Simulation summary

Formula, System, Functional, Remark, Interatomic distance R(N-O) of the cleaving bond [Å], Bond order (Mayer) of the N–O bond undergoing cleavage, r(Rh–O) for the bond being formed [Å], Mayer bond order of the incipient Rh···O bond
transition state of the gas-phase oxygen transfer Rh(EtCp) + N2O → RhO(EtCp) + N2, reaction path with 2S+1 = 1, ωB97X-D3(BJ), spin-contaminated, 1.24, 1.51, 3.15, 0.09